compound & system & method & remark & transition level above valence band of 4H-SiC (+2/0) [eV] \\
\hline
C vacancy with added 4 H near the interface of nitrided SiO2 on the polar faces of 4H-SiC & nitrided SiO₂/4H-SiC interface 1 (Si face, (0001)), 3.8 Å into the 4H-SiC & DFT-r2SCAN & one site in one model; the same calculation in HSE06 missed its lab check & 0.25 \\